Simulation summary

NaAg3Ni2O6 (space group R-3c), temperature: 300 by Boltzmann equation in PET-MAD, on a structure that the potential relaxed and DFT didn't → average phonon thermal conductivity at room temperature from Boltzmann transport with an ML potential 10.52 W m⁻¹ K⁻¹, lattice contribution to the thermal conductivity at room temperature, maximum over all directions (Boltzmann transport, machine-learnt potential) 13.42 W m⁻¹ K⁻¹, lattice contribution to the thermal conductivity at room temperature, minimized over direction (Boltzmann equation, ML interatomic potential) 9.07 W m⁻¹ K⁻¹, κ_L,max/κ_L,min at room temperature (MLIP, BTE) 1.48, direction-averaged LTC in the isotopically pure limit at room temperature (MLP-based phonon BTE) 11.08 W m⁻¹ K⁻¹, avg. phonon linewidth/frequency (300 K, BTE, ML potential) 1.20 %
Ba3V2S8 (space group I-43d), temperature: 300 by Boltzmann equation in PET-MAD, on a structure that the potential relaxed and DFT didn't → average phonon thermal conductivity at room temperature from Boltzmann transport with an ML potential 0.35 W m⁻¹ K⁻¹, lattice contribution to the thermal conductivity at room temperature, maximum over all directions (Boltzmann transport, machine-learnt potential) 0.35 W m⁻¹ K⁻¹, lattice contribution to the thermal conductivity at room temperature, minimized over direction (Boltzmann equation, ML interatomic potential) 0.35 W m⁻¹ K⁻¹, κ_L,max/κ_L,min at room temperature (MLIP, BTE) 1.00, direction-averaged LTC in the isotopically pure limit at room temperature (MLP-based phonon BTE) 0.36 W m⁻¹ K⁻¹, avg. phonon linewidth/frequency (300 K, BTE, ML potential) 4.85 %
Sr3Ir2O8 (space group P-6, hexagonal), temperature: 300 by Boltzmann equation in PET-OMat, on a structure that the potential relaxed and DFT didn't (remark: without scattering by spins) → average phonon thermal conductivity at room temperature from Boltzmann transport with an ML potential 4.67 W m⁻¹ K⁻¹, lattice contribution to the thermal conductivity at room temperature, maximum over all directions (Boltzmann transport, machine-learnt potential) 9.99 W m⁻¹ K⁻¹, lattice contribution to the thermal conductivity at room temperature, minimized over direction (Boltzmann equation, ML interatomic potential) 2.01 W m⁻¹ K⁻¹, κ_L,max/κ_L,min at room temperature (MLIP, BTE) 4.98, direction-averaged LTC in the isotopically pure limit at room temperature (MLP-based phonon BTE) 4.70 W m⁻¹ K⁻¹, lattice contribution to the a-axis thermal conductivity at room temperature (MLFF + BTE) 2.01 W m⁻¹ K⁻¹
CuSi2BAs4 (space group I-4, tetragonal), temperature: 300 by Boltzmann equation in PET-MAD, on a structure that the potential relaxed and DFT didn't → average phonon thermal conductivity at room temperature from Boltzmann transport with an ML potential 26.10 W m⁻¹ K⁻¹, lattice contribution to the thermal conductivity at room temperature, maximum over all directions (Boltzmann transport, machine-learnt potential) 27.86 W m⁻¹ K⁻¹, lattice contribution to the thermal conductivity at room temperature, minimized over direction (Boltzmann equation, ML interatomic potential) 22.58 W m⁻¹ K⁻¹, κ_L,max/κ_L,min at room temperature (MLIP, BTE) 1.23, direction-averaged LTC in the isotopically pure limit at room temperature (MLP-based phonon BTE) 26.43 W m⁻¹ K⁻¹, avg. phonon linewidth/frequency (300 K, BTE, ML potential) 0.60 %
LiAgIn2Te4 (space group I-4, tetragonal), temperature: 300 by Boltzmann equation in PET-MAD, on a structure that the potential relaxed and DFT didn't → average phonon thermal conductivity at room temperature from Boltzmann transport with an ML potential 2.74 W m⁻¹ K⁻¹, lattice contribution to the thermal conductivity at room temperature, maximum over all directions (Boltzmann transport, machine-learnt potential) 2.76 W m⁻¹ K⁻¹, lattice contribution to the thermal conductivity at room temperature, minimized over direction (Boltzmann equation, ML interatomic potential) 2.71 W m⁻¹ K⁻¹, κ_L,max/κ_L,min at room temperature (MLIP, BTE) 1.02, direction-averaged LTC in the isotopically pure limit at room temperature (MLP-based phonon BTE) 2.76 W m⁻¹ K⁻¹, avg. phonon linewidth/frequency (300 K, BTE, ML potential) 2.14 %
MgZnSeS (space group P3m1), temperature: 300 by Boltzmann equation in PET-MAD, on a structure that the potential relaxed and DFT didn't → average phonon thermal conductivity at room temperature from Boltzmann transport with an ML potential 14.61 W m⁻¹ K⁻¹, lattice contribution to the thermal conductivity at room temperature, maximum over all directions (Boltzmann transport, machine-learnt potential) 17.77 W m⁻¹ K⁻¹, lattice contribution to the thermal conductivity at room temperature, minimized over direction (Boltzmann equation, ML interatomic potential) 8.28 W m⁻¹ K⁻¹, κ_L,max/κ_L,min at room temperature (MLIP, BTE) 2.15, direction-averaged LTC in the isotopically pure limit at room temperature (MLP-based phonon BTE) 15.34 W m⁻¹ K⁻¹, avg. phonon linewidth/frequency (300 K, BTE, ML potential) 0.91 %
Mg4VO5 (space group P-3m1, trigonal), temperature: 300 by Boltzmann equation in PET-OMat, on a structure that the potential relaxed and DFT didn't → average phonon thermal conductivity at room temperature from Boltzmann transport with an ML potential 18.72 W m⁻¹ K⁻¹, lattice contribution to the thermal conductivity at room temperature, maximum over all directions (Boltzmann transport, machine-learnt potential) 20.86 W m⁻¹ K⁻¹, lattice contribution to the thermal conductivity at room temperature, minimized over direction (Boltzmann equation, ML interatomic potential) 14.44 W m⁻¹ K⁻¹, κ_L,max/κ_L,min at room temperature (MLIP, BTE) 1.45, direction-averaged LTC in the isotopically pure limit at room temperature (MLP-based phonon BTE) 19.94 W m⁻¹ K⁻¹, avg. phonon linewidth/frequency (300 K, BTE, ML potential) 1.15 %
Na3HTe (space group Pm-3m, cubic), temperature: 300 by Boltzmann equation in PET-MAD, on a structure that the potential relaxed and DFT didn't → average phonon thermal conductivity at room temperature from Boltzmann transport with an ML potential 1.33 W m⁻¹ K⁻¹, lattice contribution to the thermal conductivity at room temperature, maximum over all directions (Boltzmann transport, machine-learnt potential) 1.33 W m⁻¹ K⁻¹, lattice contribution to the thermal conductivity at room temperature, minimized over direction (Boltzmann equation, ML interatomic potential) 1.33 W m⁻¹ K⁻¹, κ_L,max/κ_L,min at room temperature (MLIP, BTE) 1.00, direction-averaged LTC in the isotopically pure limit at room temperature (MLP-based phonon BTE) 1.33 W m⁻¹ K⁻¹, avg. phonon linewidth/frequency (300 K, BTE, ML potential) 5.40 %
CuZnF4 (space group C2/m, monoclinic), temperature: 300 by Boltzmann equation in PET-MAD, on a structure that the potential relaxed and DFT didn't → average phonon thermal conductivity at room temperature from Boltzmann transport with an ML potential 5.65 W m⁻¹ K⁻¹, lattice contribution to the thermal conductivity at room temperature, maximum over all directions (Boltzmann transport, machine-learnt potential) 7.19 W m⁻¹ K⁻¹, lattice contribution to the thermal conductivity at room temperature, minimized over direction (Boltzmann equation, ML interatomic potential) 3.76 W m⁻¹ K⁻¹, κ_L,max/κ_L,min at room temperature (MLIP, BTE) 1.91, direction-averaged LTC in the isotopically pure limit at room temperature (MLP-based phonon BTE) 5.68 W m⁻¹ K⁻¹, avg. phonon linewidth/frequency (300 K, BTE, ML potential) 3.68 %
Li6BeCl8 (space group P-42m, tetragonal), temperature: 300 by Boltzmann equation in PET-MAD, on a structure that the potential relaxed and DFT didn't → average phonon thermal conductivity at room temperature from Boltzmann transport with an ML potential 2.54 W m⁻¹ K⁻¹, lattice contribution to the thermal conductivity at room temperature, maximum over all directions (Boltzmann transport, machine-learnt potential) 2.79 W m⁻¹ K⁻¹, lattice contribution to the thermal conductivity at room temperature, minimized over direction (Boltzmann equation, ML interatomic potential) 2.42 W m⁻¹ K⁻¹, κ_L,max/κ_L,min at room temperature (MLIP, BTE) 1.15, direction-averaged LTC in the isotopically pure limit at room temperature (MLP-based phonon BTE) 2.59 W m⁻¹ K⁻¹, avg. phonon linewidth/frequency (300 K, BTE, ML potential) 2.70 %
nickel stannate (space group R-3, rhombohedral), temperature: 300 by Boltzmann equation in PET-OMat, on a structure that the potential relaxed and DFT didn't → average phonon thermal conductivity at room temperature from Boltzmann transport with an ML potential 10.97 W m⁻¹ K⁻¹, lattice contribution to the thermal conductivity at room temperature, maximum over all directions (Boltzmann transport, machine-learnt potential) 11.25 W m⁻¹ K⁻¹, lattice contribution to the thermal conductivity at room temperature, minimized over direction (Boltzmann equation, ML interatomic potential) 10.83 W m⁻¹ K⁻¹, κ_L,max/κ_L,min at room temperature (MLIP, BTE) 1.04, direction-averaged LTC in the isotopically pure limit at room temperature (MLP-based phonon BTE) 11.18 W m⁻¹ K⁻¹, avg. phonon linewidth/frequency (300 K, BTE, ML potential) 1.61 %
LiNbOF4 (space group P4/n), temperature: 300 by Boltzmann equation in PET-MAD, on a structure that the potential relaxed and DFT didn't → average phonon thermal conductivity at room temperature from Boltzmann transport with an ML potential 2.31 W m⁻¹ K⁻¹, lattice contribution to the thermal conductivity at room temperature, maximum over all directions (Boltzmann transport, machine-learnt potential) 4.21 W m⁻¹ K⁻¹, lattice contribution to the thermal conductivity at room temperature, minimized over direction (Boltzmann equation, ML interatomic potential) 1.37 W m⁻¹ K⁻¹, κ_L,max/κ_L,min at room temperature (MLIP, BTE) 3.08, direction-averaged LTC in the isotopically pure limit at room temperature (MLP-based phonon BTE) 2.32 W m⁻¹ K⁻¹, avg. phonon linewidth/frequency (300 K, BTE, ML potential) 5.03 %
zinc pyrophosphate (space group C2/c, monoclinic), temperature: 300 by Boltzmann equation in PET-MAD, on a structure that the potential relaxed and DFT didn't → average phonon thermal conductivity at room temperature from Boltzmann transport with an ML potential 2.55 W m⁻¹ K⁻¹, lattice contribution to the thermal conductivity at room temperature, maximum over all directions (Boltzmann transport, machine-learnt potential) 3.06 W m⁻¹ K⁻¹, lattice contribution to the thermal conductivity at room temperature, minimized over direction (Boltzmann equation, ML interatomic potential) 2.08 W m⁻¹ K⁻¹, κ_L,max/κ_L,min at room temperature (MLIP, BTE) 1.47, direction-averaged LTC in the isotopically pure limit at room temperature (MLP-based phonon BTE) 2.56 W m⁻¹ K⁻¹, avg. phonon linewidth/frequency (300 K, BTE, ML potential) 2.60 %
yttrium scandate (space group R-3, rhombohedral), temperature: 300 by Boltzmann equation in PET-MAD, on a structure that the potential relaxed and DFT didn't → average phonon thermal conductivity at room temperature from Boltzmann transport with an ML potential 9.71 W m⁻¹ K⁻¹, lattice contribution to the thermal conductivity at room temperature, maximum over all directions (Boltzmann transport, machine-learnt potential) 9.81 W m⁻¹ K⁻¹, lattice contribution to the thermal conductivity at room temperature, minimized over direction (Boltzmann equation, ML interatomic potential) 9.66 W m⁻¹ K⁻¹, κ_L,max/κ_L,min at room temperature (MLIP, BTE) 1.02, direction-averaged LTC in the isotopically pure limit at room temperature (MLP-based phonon BTE) 9.72 W m⁻¹ K⁻¹, avg. phonon linewidth/frequency (300 K, BTE, ML potential) 1.70 % [experiment: YScO3 (cubic sesquioxide, Ia-3): thermal conductivity = 4.1 W/(m K) (single crystal, undoped)]
Zn2TiO4 (space group P4122), temperature: 300 by Boltzmann equation in PET-MAD, on a structure that the potential relaxed and DFT didn't → average phonon thermal conductivity at room temperature from Boltzmann transport with an ML potential 4.69 W m⁻¹ K⁻¹, lattice contribution to the thermal conductivity at room temperature, maximum over all directions (Boltzmann transport, machine-learnt potential) 5.07 W m⁻¹ K⁻¹, lattice contribution to the thermal conductivity at room temperature, minimized over direction (Boltzmann equation, ML interatomic potential) 4.49 W m⁻¹ K⁻¹, κ_L,max/κ_L,min at room temperature (MLIP, BTE) 1.13, direction-averaged LTC in the isotopically pure limit at room temperature (MLP-based phonon BTE) 4.71 W m⁻¹ K⁻¹, avg. phonon linewidth/frequency (300 K, BTE, ML potential) 4.53 %
Cu2BeSiSe4 (space group Pmn21), temperature: 300 by Boltzmann equation in PET-MAD, on a structure that the potential relaxed and DFT didn't → average phonon thermal conductivity at room temperature from Boltzmann transport with an ML potential 6.16 W m⁻¹ K⁻¹, lattice contribution to the thermal conductivity at room temperature, maximum over all directions (Boltzmann transport, machine-learnt potential) 6.66 W m⁻¹ K⁻¹, lattice contribution to the thermal conductivity at room temperature, minimized over direction (Boltzmann equation, ML interatomic potential) 5.58 W m⁻¹ K⁻¹, κ_L,max/κ_L,min at room temperature (MLIP, BTE) 1.19, direction-averaged LTC in the isotopically pure limit at room temperature (MLP-based phonon BTE) 6.23 W m⁻¹ K⁻¹, avg. phonon linewidth/frequency (300 K, BTE, ML potential) 1.73 %
TlPbBi2NiNb3O13 (space group P1, triclinic), temperature: 300 by Boltzmann equation in PET-OMat, on a structure that the potential relaxed and DFT didn't (remark: without scattering by spins) → average phonon thermal conductivity at room temperature from Boltzmann transport with an ML potential 1.17 W m⁻¹ K⁻¹, lattice contribution to the thermal conductivity at room temperature, maximum over all directions (Boltzmann transport, machine-learnt potential) 1.23 W m⁻¹ K⁻¹, lattice contribution to the thermal conductivity at room temperature, minimized over direction (Boltzmann equation, ML interatomic potential) 1.10 W m⁻¹ K⁻¹, κ_L,max/κ_L,min at room temperature (MLIP, BTE) 1.12, direction-averaged LTC in the isotopically pure limit at room temperature (MLP-based phonon BTE) 1.17 W m⁻¹ K⁻¹, lattice contribution to the a-axis thermal conductivity at room temperature (MLFF + BTE) 1.19 W m⁻¹ K⁻¹
ScAl3N4 (space group R3m), temperature: 300, grain: 20 by Boltzmann equation in PET-MAD, on a structure that the potential relaxed and DFT didn't → average phonon thermal conductivity at room temperature from Boltzmann transport with an ML potential 68.62 W m⁻¹ K⁻¹, lattice contribution to the thermal conductivity at room temperature, maximum over all directions (Boltzmann transport, machine-learnt potential) 83.55 W m⁻¹ K⁻¹, lattice contribution to the thermal conductivity at room temperature, minimized over direction (Boltzmann equation, ML interatomic potential) 38.77 W m⁻¹ K⁻¹, κ_L,max/κ_L,min at room temperature (MLIP, BTE) 2.16, direction-averaged LTC in the isotopically pure limit at room temperature (MLP-based phonon BTE) 68.68 W m⁻¹ K⁻¹, avg. phonon linewidth/frequency (300 K, BTE, ML potential) 0.30 %
Lu2GeS5 (space group C2/m, monoclinic), temperature: 300 by Boltzmann equation in PET-MAD, on a structure that the potential relaxed and DFT didn't → average phonon thermal conductivity at room temperature from Boltzmann transport with an ML potential 4.55 W m⁻¹ K⁻¹, lattice contribution to the thermal conductivity at room temperature, maximum over all directions (Boltzmann transport, machine-learnt potential) 5.67 W m⁻¹ K⁻¹, lattice contribution to the thermal conductivity at room temperature, minimized over direction (Boltzmann equation, ML interatomic potential) 3.22 W m⁻¹ K⁻¹, κ_L,max/κ_L,min at room temperature (MLIP, BTE) 1.76, direction-averaged LTC in the isotopically pure limit at room temperature (MLP-based phonon BTE) 4.58 W m⁻¹ K⁻¹, avg. phonon linewidth/frequency (300 K, BTE, ML potential) 1.42 %
PbBi2Te4 (space group R-3m), temperature: 300 by Boltzmann equation in PET-MAD, on a structure that the potential relaxed and DFT didn't → average phonon thermal conductivity at room temperature from Boltzmann transport with an ML potential 1.07 W m⁻¹ K⁻¹, lattice contribution to the thermal conductivity at room temperature, maximum over all directions (Boltzmann transport, machine-learnt potential) 1.37 W m⁻¹ K⁻¹, lattice contribution to the thermal conductivity at room temperature, minimized over direction (Boltzmann equation, ML interatomic potential) 0.46 W m⁻¹ K⁻¹, κ_L,max/κ_L,min at room temperature (MLIP, BTE) 3.00, direction-averaged LTC in the isotopically pure limit at room temperature (MLP-based phonon BTE) 1.07 W m⁻¹ K⁻¹, avg. phonon linewidth/frequency (300 K, BTE, ML potential) 3.30 %
SrThV2O8 (space group I-4, tetragonal), temperature: 300 by Boltzmann equation in PET-MAD, on a structure that the potential relaxed and DFT didn't → average phonon thermal conductivity at room temperature from Boltzmann transport with an ML potential 4.19 W m⁻¹ K⁻¹, lattice contribution to the thermal conductivity at room temperature, maximum over all directions (Boltzmann transport, machine-learnt potential) 4.65 W m⁻¹ K⁻¹, lattice contribution to the thermal conductivity at room temperature, minimized over direction (Boltzmann equation, ML interatomic potential) 3.27 W m⁻¹ K⁻¹, κ_L,max/κ_L,min at room temperature (MLIP, BTE) 1.42, direction-averaged LTC in the isotopically pure limit at room temperature (MLP-based phonon BTE) 4.19 W m⁻¹ K⁻¹, avg. phonon linewidth/frequency (300 K, BTE, ML potential) 1.84 %
CuPtO2 (space group Pmmm), temperature: 300, grain: 50 by Boltzmann equation in PET-MAD, on a structure that the potential relaxed and DFT didn't → average phonon thermal conductivity at room temperature from Boltzmann transport with an ML potential 40.55 W m⁻¹ K⁻¹, lattice contribution to the thermal conductivity at room temperature, maximum over all directions (Boltzmann transport, machine-learnt potential) 67.85 W m⁻¹ K⁻¹, lattice contribution to the thermal conductivity at room temperature, minimized over direction (Boltzmann equation, ML interatomic potential) 23.31 W m⁻¹ K⁻¹, κ_L,max/κ_L,min at room temperature (MLIP, BTE) 2.91, direction-averaged LTC in the isotopically pure limit at room temperature (MLP-based phonon BTE) 41.72 W m⁻¹ K⁻¹, avg. phonon linewidth/frequency (300 K, BTE, ML potential) 0.92 %
ZnAl2SiN4 (space group Pmn2_1, orthorhombic), temperature: 300 by Boltzmann equation in PET-MAD, on a structure that the potential relaxed and DFT didn't → average phonon thermal conductivity at room temperature from Boltzmann transport with an ML potential 60.23 W m⁻¹ K⁻¹, lattice contribution to the thermal conductivity at room temperature, maximum over all directions (Boltzmann transport, machine-learnt potential) 61.75 W m⁻¹ K⁻¹, lattice contribution to the thermal conductivity at room temperature, minimized over direction (Boltzmann equation, ML interatomic potential) 57.31 W m⁻¹ K⁻¹, κ_L,max/κ_L,min at room temperature (MLIP, BTE) 1.08, direction-averaged LTC in the isotopically pure limit at room temperature (MLP-based phonon BTE) 62.64 W m⁻¹ K⁻¹, avg. phonon linewidth/frequency (300 K, BTE, ML potential) 0.48 %
Pt2TiO6 (space group Pbcn, orthorhombic), temperature: 300, grain: 50 by Boltzmann equation in PET-MAD, on a structure that the potential relaxed and DFT didn't → average phonon thermal conductivity at room temperature from Boltzmann transport with an ML potential 27.40 W m⁻¹ K⁻¹, lattice contribution to the thermal conductivity at room temperature, maximum over all directions (Boltzmann transport, machine-learnt potential) 31.86 W m⁻¹ K⁻¹, lattice contribution to the thermal conductivity at room temperature, minimized over direction (Boltzmann equation, ML interatomic potential) 22.31 W m⁻¹ K⁻¹, κ_L,max/κ_L,min at room temperature (MLIP, BTE) 1.43, direction-averaged LTC in the isotopically pure limit at room temperature (MLP-based phonon BTE) 27.63 W m⁻¹ K⁻¹, avg. phonon linewidth/frequency (300 K, BTE, ML potential) 0.70 %
Cu3WO6 (space group Pa-3, cubic), temperature: 300 by Boltzmann equation in PET-OMat, on a structure that the potential relaxed and DFT didn't → average phonon thermal conductivity at room temperature from Boltzmann transport with an ML potential 1.48 W m⁻¹ K⁻¹, lattice contribution to the thermal conductivity at room temperature, maximum over all directions (Boltzmann transport, machine-learnt potential) 1.48 W m⁻¹ K⁻¹, lattice contribution to the thermal conductivity at room temperature, minimized over direction (Boltzmann equation, ML interatomic potential) 1.48 W m⁻¹ K⁻¹, κ_L,max/κ_L,min at room temperature (MLIP, BTE) 1.00, direction-averaged LTC in the isotopically pure limit at room temperature (MLP-based phonon BTE) 1.49 W m⁻¹ K⁻¹, avg. phonon linewidth/frequency (300 K, BTE, ML potential) 5.70 %
magnesium gallate (space group Fd-3m, cubic), temperature: 300 by Boltzmann equation in PET-MAD, on a structure that the potential relaxed and DFT didn't → average phonon thermal conductivity at room temperature from Boltzmann transport with an ML potential 20.77 W m⁻¹ K⁻¹, lattice contribution to the thermal conductivity at room temperature, maximum over all directions (Boltzmann transport, machine-learnt potential) 20.77 W m⁻¹ K⁻¹, lattice contribution to the thermal conductivity at room temperature, minimized over direction (Boltzmann equation, ML interatomic potential) 20.77 W m⁻¹ K⁻¹, κ_L,max/κ_L,min at room temperature (MLIP, BTE) 1.00, direction-averaged LTC in the isotopically pure limit at room temperature (MLP-based phonon BTE) 21.06 W m⁻¹ K⁻¹, avg. phonon linewidth/frequency (300 K, BTE, ML potential) 1.47 % [experiment: thermal conductivity = 16.26 W/(m K) (spinel, single crystal, 298 K)]
Cs6K4Zn4Sn4Te17 (space group R3m, rhombohedral), temperature: 300 by Boltzmann equation in PET-MAD, on a structure that the potential relaxed and DFT didn't → average phonon thermal conductivity at room temperature from Boltzmann transport with an ML potential 0.19 W m⁻¹ K⁻¹, lattice contribution to the thermal conductivity at room temperature, maximum over all directions (Boltzmann transport, machine-learnt potential) 0.19 W m⁻¹ K⁻¹, lattice contribution to the thermal conductivity at room temperature, minimized over direction (Boltzmann equation, ML interatomic potential) 0.18 W m⁻¹ K⁻¹, κ_L,max/κ_L,min at room temperature (MLIP, BTE) 1.09, direction-averaged LTC in the isotopically pure limit at room temperature (MLP-based phonon BTE) 0.19 W m⁻¹ K⁻¹, avg. phonon linewidth/frequency (300 K, BTE, ML potential) 7.30 %
ScS2 (space group P-1, triclinic), temperature: 300 by Boltzmann equation in PET-MAD, on a structure that the potential relaxed and DFT didn't → average phonon thermal conductivity at room temperature from Boltzmann transport with an ML potential 4.19 W m⁻¹ K⁻¹, lattice contribution to the thermal conductivity at room temperature, maximum over all directions (Boltzmann transport, machine-learnt potential) 5.40 W m⁻¹ K⁻¹, lattice contribution to the thermal conductivity at room temperature, minimized over direction (Boltzmann equation, ML interatomic potential) 3.19 W m⁻¹ K⁻¹, κ_L,max/κ_L,min at room temperature (MLIP, BTE) 1.69, direction-averaged LTC in the isotopically pure limit at room temperature (MLP-based phonon BTE) 4.20 W m⁻¹ K⁻¹, avg. phonon linewidth/frequency (300 K, BTE, ML potential) 2.03 %
AlWO4 (space group C2/m, monoclinic), temperature: 300, grain: 50 by Boltzmann equation in PET-MAD, on a structure that the potential relaxed and DFT didn't → average phonon thermal conductivity at room temperature from Boltzmann transport with an ML potential 30.41 W m⁻¹ K⁻¹, lattice contribution to the thermal conductivity at room temperature, maximum over all directions (Boltzmann transport, machine-learnt potential) 42.56 W m⁻¹ K⁻¹, lattice contribution to the thermal conductivity at room temperature, minimized over direction (Boltzmann equation, ML interatomic potential) 18.68 W m⁻¹ K⁻¹, κ_L,max/κ_L,min at room temperature (MLIP, BTE) 2.28, direction-averaged LTC in the isotopically pure limit at room temperature (MLP-based phonon BTE) 30.71 W m⁻¹ K⁻¹, avg. phonon linewidth/frequency (300 K, BTE, ML potential) 0.89 %
ordered Ba0.5Sr0.5CeAs2 (space group Imma, orthorhombic), temperature: 300 by Boltzmann equation in PET-OMat, on a structure that the potential relaxed and DFT didn't → average phonon thermal conductivity at room temperature from Boltzmann transport with an ML potential 5.87 W m⁻¹ K⁻¹, lattice contribution to the thermal conductivity at room temperature, maximum over all directions (Boltzmann transport, machine-learnt potential) 6.28 W m⁻¹ K⁻¹, lattice contribution to the thermal conductivity at room temperature, minimized over direction (Boltzmann equation, ML interatomic potential) 5.50 W m⁻¹ K⁻¹, κ_L,max/κ_L,min at room temperature (MLIP, BTE) 1.14, direction-averaged LTC in the isotopically pure limit at room temperature (MLP-based phonon BTE) 5.90 W m⁻¹ K⁻¹, avg. phonon linewidth/frequency (300 K, BTE, ML potential) 0.73 %
PtGe2O5 (space group Pnma, orthorhombic), temperature: 300 by Boltzmann equation in PET-MAD, on a structure that the potential relaxed and DFT didn't → average phonon thermal conductivity at room temperature from Boltzmann transport with an ML potential 5.28 W m⁻¹ K⁻¹, lattice contribution to the thermal conductivity at room temperature, maximum over all directions (Boltzmann transport, machine-learnt potential) 10.88 W m⁻¹ K⁻¹, lattice contribution to the thermal conductivity at room temperature, minimized over direction (Boltzmann equation, ML interatomic potential) 1.59 W m⁻¹ K⁻¹, κ_L,max/κ_L,min at room temperature (MLIP, BTE) 6.83, direction-averaged LTC in the isotopically pure limit at room temperature (MLP-based phonon BTE) 5.44 W m⁻¹ K⁻¹, avg. phonon linewidth/frequency (300 K, BTE, ML potential) 1.95 %
YMgIn3SnN6 (space group P2_1, monoclinic), temperature: 300, grain: 50 by Boltzmann equation in PET-MAD, on a structure that the potential relaxed and DFT didn't → average phonon thermal conductivity at room temperature from Boltzmann transport with an ML potential 25.39 W m⁻¹ K⁻¹, lattice contribution to the thermal conductivity at room temperature, maximum over all directions (Boltzmann transport, machine-learnt potential) 28.06 W m⁻¹ K⁻¹, lattice contribution to the thermal conductivity at room temperature, minimized over direction (Boltzmann equation, ML interatomic potential) 21.36 W m⁻¹ K⁻¹, κ_L,max/κ_L,min at room temperature (MLIP, BTE) 1.31, direction-averaged LTC in the isotopically pure limit at room temperature (MLP-based phonon BTE) 25.84 W m⁻¹ K⁻¹, avg. phonon linewidth/frequency (300 K, BTE, ML potential) 0.40 %